Computed values

## reaction Ru(C2H5)Cp(CO)2* → Ru(C2H5)(CO)2* + (Cp)* on Ru(10-15)
optB88-vdW//rev-vdW-DF2 results
remark: this method puts whole depositions too far uphill
reaction energy for separately adsorbed reactants and products: -1.84 eV

## elementary step Mo(CH3)Cl4* + * → MoCl4* + CH3* on Mo(321)
rev-vdW-DF2 results
remark: this method puts whole depositions too far uphill
reaction energy for separately adsorbed reactants and products: -1.12 eV